Simulation summary

Ge (Fd-3m), ordered alloy with Be substituting for 1 of 16 Ge atoms, neutral Ge15Be cell of symmetry R3m, in tension along [111], other stresses relaxed by r2SCAN → Ge-Be bond length (most elongated bond of this type) under a tensile strain of 12.5% 2.424 Å, Ge-Be bond length (most elongated bond of this type) under a tensile strain of 15% 2.486 Å, Ge-Be bond length (most elongated bond of this type) under a tensile strain of 17.5% 2.554 Å, Ge-Be bond length (most elongated bond of this type) under a tensile strain of 20% 2.639 Å, Ge-Be bond length (most elongated bond of this type) under a tensile strain of 21.1% 2.706 Å, Ge-Be bond length (most elongated bond of this type) under a tensile strain of 22.5% 2.758 Å